Calculated properties

Within LAK on r2SCAN geometries, a Ga atom (bonded to 5 O; 2.83 Å from the defect) at an O vacancy (charge +2; the missing O was bonded to 1 In and 2 Ga; nearest metals Ga at 2.2 Å, Ga at 2.4 Å, Ga at 2.8 Å, Ga at 2.8 Å and In at 2.9 Å) in non-crystalline In-Ga oxide of metal composition In:Ga = 1:5 (remark: such values missed their lab check; a learned potential made the glass) is found to have a NQCC C_Q for Ga-71 of 12.0 MHz. Within PBEsol on rescaled r2SCAN geometries, an extra F atom in amorphous Ta36Si14N50 (in one cell, at the most stable site, with nearby atoms Ta 2.22, Ta 2.35, Ta 2.40, Ta 2.56 Å away, without zero-point energy) (remark: not checked against measurements; a cell of the glass isn't fully settled; a most stable site has a host atom moved to another place, and a lower one may have been missed; a learned potential made the glass) is found to have an absorption energy per atom at the most stable site relative to F2 gas of -3.51 eV. Within PBEsol, the band of the Al-O stretch of O bonded to Al and three Zn (mixed with the motion of the slab's own bonds; one mode per cell) at the reacting site before the step AlMe2* → AlMe* + Me* (earlier: AlMe3 monomer dissociates at its bond to Me) on clean a-InGaZnO4 (supercell cross-section 1.2 nm²) (remark: not checked against measurements; one small patch, and a learned potential made the glass; rough, from few k-points) is found to have a sum of the two in-plane components of the infrared intensity per cell of 430 km/mol. A surface Ni atom (bonded to 4 Si, and to Zr of the adsorbate; 0.1 Å below the adsorbate-free surface's top heavy atom) beside intact adsorbed Zr(NEtMe)4 on bare NiSi (010) substrate (Pnma axes, b < a, c) (at a coverage of 0.44/nm²) was studied in r2SCAN ΔSCF on r2SCAN+rVV10 geometries (remark: its lab check passed, but had no case like this; the thin slab distorts; the surface is metastable, as it has a lower form; partly dissociated, with a bond stretched by over 18%; its calibration, in a metal, may not carry over), where its Ni 2p3/2 BE (vs. EF, one-point calibration to experiment) equals 853.09 eV. Within r2SCAN+rVV10, C2H4 adsorbed on hydroxylated monoclinic HfO2(001), with 7.6 bridging OH per nm² (coverage 0.95 per nm², intact) is found to have a min. nonbonded d(C···Hf), C in adsorbate, Hf in surface of 3.48 Å, a largest-magnitude change in C-C bond length on adsorption (signed) of 0.004 Å and a maximum adsorption-induced C–H bond length change of 0.003 Å. Co on Pb's site in galena (PbS) (Fm-3m) was studied in r2SCAN+rVV10, where its number of unpaired electrons per defect of charge 0 equals 3, its number of unpaired electrons per defect of charge -1 equals 2, its m_loc(Co), q = 0, PAW-sphere projection equals 2.45 μ_B and its m_loc(Co), q = -1, PAW-sphere projection equals 1.92 μ_B. HI adsorbed on the Si-terminated Mo3Si(110) surface pre-covered by 6.7 I nm⁻² (cell cross-section 1.35 nm^2) was studied in rev-vdW-DF2, where its intramolecular I–H bond length of the adsorbed species equals 1.66 Å. Within TASK, Si_Hf near the o-Hf0.5Zr0.5O2(100)/a-SiO2 interface (6.3 Å from interface 1 on the orthorhombic Hf0.5Zr0.5O2 side, site coordinated by 7 O) (remark: one site in one model; shallow levels aren't counted) is found to have a lowest-energy charge state with the Fermi level at the valence-band maximum of orthorhombic Hf0.5Zr0.5O2 of 2 e and a most stable charge state for EF at the conduction band minimum of orthorhombic Hf0.5Zr0.5O2 of -2 e. Re substituting for Ti (Re_Ti) in tetragonal SrTiO3 (total spin moment of 1 μB in the +2 charge state and 2 μB in the +1 charge state) was studied in DD-r2SCAN + one-dimensional multiphonon theory with HSE06 coupling (remark: the carrier changes its orbital on the way; depends on the cell's size; may include a distortion of the host itself; from an extrapolated curve; such values missed their lab check badly, and real capture can be far faster), where its electron capture cross section by direct multiphonon emission at 300 K for the defect in charge state +2 equals 1.4e-14 cm² and its direct nonradiative multiphonon hole capture cross section at T = 300 K, initial charge state +1 equals 3e-21 cm². The C-Sn pair (C_O–Sn_In) in bixbyite In2O3 (#206) (lowest formation energy configuration for each q) was studied in HSE06 (remark: the supercell may bias an open shell's anisotropy; not checked against measurements), where its ΔEf (q = 0) at a hydrostatic volume change ΔV/V0 = -1.5% equals 54 meV, its ΔEf (q = 0) at a hydrostatic volume change ΔV/V0 = +1.5% equals -54 meV, its ΔEf at -2% biaxial strain in the (001) plane, lowest-energy defect orientation, q = 0 equals -8 meV, its ΔEf at +2% biaxial strain in the (001) plane, lowest-energy defect orientation, q = 0 equals -120 meV, its change in defect formation energy at -1% strain under uniaxial stress along [110] for charge state 0, most favorable orientation equals -3 meV and its change in defect formation energy at +1% strain under uniaxial stress along [110] for charge state 0, most favorable orientation equals -29 meV. Within RPBE + harmonic transition-state theory on rescaled r2SCAN geometries and vibrations, N migration by the interstitial mechanism in RuTi (Pm-3m) (under 1 bar each of NH3 and H2, as if the solution stayed dilute and no compound formed) (remark: not checked against measurements) is found to have a log10 P (permeability in atoms/m/s, T = 100 °C) of -10.2 and a log10 P (permeability in atoms/m/s, T = 400 °C) of 5.0. Within ωB97X-D3(BJ), the product complex of the gas-phase protolysis Sc(Me-amd)Cp2 + HCl → ScCp2Cl + HMe-amd (singlet; HMe-amd: N,N'-dimethylacetamidine, Me-amd: N,N'-dimethylacetamidinate) is found to have a Sc–N distance (bond broken in the reaction) of 2.31 Å, a MBO of the Sc–N bond that breaks in the reaction of 0.41, a H–Cl distance (bond broken in the reaction) of 2.10 Å, a MBO of the H–Cl bond that breaks in the reaction of 0.17, a separation of the scandium and chlorine atoms between which the reaction forms a bond of 2.47 Å and a MBO of the Sc–Cl bond that forms in the reaction of 0.83. the reaction AlCl* + H* → Al* + HCl* on Al/Ru-terminated RuAl(110) was studied in RPBE//rev-vdW-DF2 (remark: this method puts whole depositions too far uphill), where its ΔE of reaction with adsorbates at infinite separation equals 2.20 eV. Within HSE06 ΔSCF on r2SCAN+rVV10 geometries, a surface O atom (bonded to 2 Ti, and to Al of the adsorbate; level with the adsorbate-free surface's top heavy atom) beside intact adsorbed AlEt3 on bare anatase TiO2(101) (coverage 0.86 per nm²) (remark: its lab check passed, but had no case like this; at best metastable, as a reacted form is lower) is found to have an EB(O 1s) (adsorbate-free surface E_vac = 0, calibrated to one experimental line) of 535.90 eV and an O 1s core-level shift with respect to the substrate line of 0.26 eV. A Si atom (bonded to 1 F at 1.58 Å and 3 O at 1.60 to 1.61 Å; bonded to the added F; 5.9 Å into the amorphous SiO2 from the interface) at an O dangling bond (backed by one Si) with F in place of the O (charge 0; 5.8 Å into the amorphous SiO2 from the interface) in a stack of film of SiO2 on (110) Si0.75Ge0.25 fully strained to Si was studied in PBEsol ΔSCF on HSE06 geometries (remark: atoms' shifts narrowly missed their lab check; one small model of the interface; the frozen core made Si's shifts 12% too large in test molecules; includes this model's interface dipole), where its Si 2p XPS chemical shift relative to the average binding energy inside defect-free Si0.75Ge0.25 equals 3.95 eV, its Si 2p binding energy shift due to initial-state effects, relative to the line averaged over the Si0.75Ge0.25 interior before the defect is introduced equals 1.38 eV and its final-state contribution to the Si 2p binding-energy shift relative to the mean line inside defect-free Si0.75Ge0.25 equals 2.57 eV. SiF4 on 1 ML H-capped Si(110) (one H atop each top Si) (coverage 0.80 × 10¹⁴ cm⁻², molecular state) was studied in HSE06-D3//r2SCAN+rVV10 (remark: not checked against measurements), where its binding energy to the surface (negative if bound) equals -0.21 eV. The etch step *RuO + *Cl → RuOCl(g) (the Ru is an adatom, and takes Cl from the terrace) on Ru(10-10) with 1.1 Cl per nm² on its terrace (0.92 nm² cell) was studied in RPBE//r2SCAN+rVV10 (remark: not checked against measurements; its electronic state is in doubt; r2SCAN+rVV10's magnetism here may be an artefact; the open-shell product is less sure), where its E_rxn to the isolated products equals 5.09 eV, its energy of the desorbed gaseous product relative to its adsorbed state equals 5.03 eV and its desorption energy of the gaseous product from its lowest adsorbed form found equals 5.41 eV. An ordered monolayer of the carboxylic acid C13H26O2 (R-COOH → RCOO* + H*, R = dodecyl, H* on a surface anion) on bare β-Ga2O3(010) (molecules packed at 2.91 per nm², 2 to a cell) was studied in BEEF-vdW on rev-vdW-DF2 geometries (remark: not checked against measurements; the uncoated surface has a lower, rebuilt form), where its energy of reaction per attached molecule starting from the unfunctionalised substrate and the gas (negative if downhill) equals -2.99 eV. interstitial C at the Σ7 (321)[-111] symmetric tilt grain boundary in bcc W (GB area per C atom 0.38 nm², pulled perpendicular to the GB at 0 K with Poisson contraction suppressed, GBs spaced 13 Å apart in a 60-site bicrystal of minimum transverse size 5.5 Å) was studied in PBEsol (remark: not checked against measurements; too small to tell from the scatter between runs), where its relative change in ideal tensile strength σ_max from the clean-boundary value equals 4.4 %. orthorhombic CaAg2 (#74) was studied in PBEsol + Boltzmann transport (remark: the same calculation in r2SCAN missed its lab check), where its electron-phonon resistivity at 673 K along [100] equals 12.8 μΩ-cm, its phonon-limited electrical resistivity along b at 673 K equals 23.5 μΩ-cm, its ρc(673 K), phonon-limited equals 18.7 μΩ-cm and its directionally averaged electron-phonon resistivity at 673 K equals 17.2 μΩ-cm. MoCl4_ad on the Si termination of tetragonal MoSi2(112) already bearing H adatoms at an areal density of 7.3 nm⁻² (cell cross-section 1.24 nm^2) was studied in RPBE//rev-vdW-DF2 (remark: the same calculation in rev-vdW-DF2 missed its lab check on clean surfaces), where its ΔE_ads (negative for stable adsorption) equals -0.37 eV. The reaction SiCl4(g) → SiCl3* + Cl* (dissociative adsorption) at two neighbouring top atoms (bare Si and bare Si) on 4H-SiC(0001) that is otherwise covered with H (periodic surface cell, 0.98 nm²) was studied in RPBE//r2SCAN+rVV10 (remark: not checked against measurements; its electronic state is in doubt), where its reaction energy from separated reactants to product equals -1.46 eV. an isolated neutral Lu–Pb atom pair (lowest state found, impact parameter b = 0, vs. Ecm) was studied in scalar-relativistic MP2 (remark: not checked against measurements; lacks spin-orbit coupling, which matters here), where its turning-point distance for a collision energy of 1 eV equals 2.187 Å, its turning-point distance for a collision energy of 3 eV equals 2.059 Å, its turning-point distance for a collision energy of 10 eV equals 1.832 Å, its turning-point distance for a collision energy of 30 eV equals 1.575 Å and its turning-point distance for a collision energy of 100 eV equals 1.279 Å. Within r2SCAN with HSE06 band edges, P substituting for Al (P_Al) in luzonite-type Ga3AlAs4 (atomically ordered alloy) is found to have a zero-phonon line energy E_ZPL for capture of an electron by the defect with charge +2 of 0.96 eV, a Franck–Condon shift for electron capture at charge +2 of 0.20 eV, an average phonon energy ⟨ħω⟩ for electron trapping at a defect of charge +2 of 23 meV, a lower limit of the Huang-Rhys parameter for electron capture at q = +2 of 8.7, a classical CC-diagram barrier to nonradiative electron trapping by a defect of charge +2 of 0.70 eV and a 300 K emission peak width (FWHM) for capture of a CBM electron by the +2 charge state of 0.25 eV.